Simulation summary

Q: What does r2SCAN+rVV10 give for the ligand transfer F* + TaCl5 → Cl* + TaFCl4, which hands Cl to a top Al atom (originally bonded to 3 O and 3 F) on fluorinated α-Al2O3(0001), with 15.3 F per nm² (1.37 nm² cell)?
A: The ΔZPE of activation from the adsorbed state is 0.00 eV, the change in zero-point energy from the separated reactants to the transition state is 0.01 eV and the ZPE contribution to the adsorption energy of the unreacted adsorbed state is 0.01 eV.

Task: estimate the r2SCAN molecular dynamics result for a recoiling Hf atom in HfO2 (monoclinic baddeleyite structure, axes a < b < c, β = 99°, bonded to 7 O, 192-atom cell at 0 K, kicked about 3° off the line of one of its bonds, towards that neighbour, 3° from pointing at a bonded neighbour, 112° from the c axis, on a line that passes 0.2 Å from the O atom 2.0 Å ahead, one trajectory after a recoil of 51.4 eV).
Answer: t(E_pot,max) 150.4 fs, displacement of the primary knock-on atom from its lattice site at maximum potential energy 3.18 Å, minimum Hf–Hf distance reached in the cell 2.32 Å, shortest Hf-O interatomic distance in the supercell during the trajectory 1.52 Å and minimum O–O distance reached in the cell 1.58 Å